VCsSe₃ in C222₁, #20, (110) surface plane, 12.9 Å thick film / DFT (PBEsol) / work function Φ: 3.74 eV
CoTiSi in P2₁/m, #11, (010) surface plane, 7.3 Å thick film / DFT (r2SCAN) / work function Φ: 4.55 eV